Calculated properties

N on O's site in a stack of monoclinic HfO2(010) between TiN(001) electrodes, 2.1 Å from the electrode's outer plane at interface 1, at a site bonded to 3 Hf + 1 Ti, 9.4×10¹³ per cm²
functional: hybrid DFT (HSE06)
remark: one site in one model; includes another atom's leaving its site; includes a wider rearrangement of the stack; not checked against measurements
formation energy with EF at the electrode Fermi level, relative to N2 and O2 molecules: 1.55 eV

N vacancy in a stack of orthorhombic Hf0.5Zr0.5O2 between TiN(111) electrodes, within the electrode, d = 3.5 Å from interface 1, site with 6 Ti bonds, 6.3×10¹³ cm^-2
functional: hybrid DFT (HSE06)
remark: one site in one model; run without spin; not checked against measurements
formation energy with the electron reservoir at the electrode Fermi level and N2 molecules as the atomic reservoir: 2.78 eV

Ti vacancy in a stack of monoclinic ZrO2(010) between TiN(001) electrodes with 5.5 more O per nm², outermost electrode layer at interface 1, site coordinated by 5 N + 1 O, 9.2×10¹³ cm⁻²
functional: hybrid DFT (HSE06)
remark: one site in one model; a hybrid's energy for a metal is a doubtful reference; not checked against measurements
formation energy at the electrode's Fermi level (against hcp Ti): 4.29 eV

interstitial O in a stack of amorphous HfO2 sandwiched between TaN(001) electrodes, 2.1 Å from the outermost electrode layer at interface 1, areal density 8.0×10¹³ cm⁻²
functional: DFT (r2SCAN)
remark: one site in one model; not checked against measurements
formation energy with the electron reservoir at the electrode Fermi level and O2 molecules as the atomic reservoir: -5.30 eV

O_i defect in an MIM stack, Mo(110)/a-Al2O3/Mo(110), at a depth of 3.3 Å into the electrode from interface 1, 8.9×10¹³ cm⁻²
functional: LAK
remark: one site in one model; not checked against measurements
formation energy with the electron reservoir at the electrode Fermi level and O2 molecules as the atomic reservoir: -0.68 eV

Al replacing Hf in the W(110) / a-HfO2 / W(110) stack with 6.2 O atoms per nm² in excess, in a-HfO2, 9.3 Å from the outermost atomic plane of the electrode at interface 2, coordinated by 7 O, 8.8×10¹³ cm⁻²
functional: LAK
remark: one site in one model; not checked against measurements
defect formation energy with EF at the electrode's Fermi level, referenced to bulk fcc Al and hcp Hf: 0.41 eV

N replacing O in the Ru(0001) / a-SiO2 / Ru(0001) stack with 1.1 O atoms per nm² in excess, in a-SiO2, 9.7 Å from the outermost atomic plane of the electrode at interface 1, coordinated by 2 Si, 10.5×10¹³ cm⁻²
functional: LAK
remark: one site in one model; includes a wider rearrangement of the stack; a lone defect's would differ; not checked against measurements
formation energy with EF at the electrode Fermi level, relative to N2 and O2 molecules: 4.77 eV

vacancy on an O site in a stack of m-HfO2(001) with Ti3AlC(001) electrodes on both sides, in the m-HfO2 dielectric, 7.5 Å from the terminating plane of the electrode at interface 2, first shell of 3 Hf, density per area 7.5×10¹³ cm⁻²
functional: hybrid DFT (HSE06)
remark: one site in one model; includes a false magnetism of the electrode; not checked against measurements
formation energy with the electron reservoir at the electrode Fermi level and O2 molecules as the atomic reservoir: 6.53 eV
oxygen scavenging energy of this site, with the O ending as an interstitial in the electrode interior (negative = favorable): 2.54 eV
O scavenging energy, site to pre-existing electrode C vacancy (negative if favorable): 1.27 eV
energy to move O from this site to the nearer interface (negative if favorable): 1.23 eV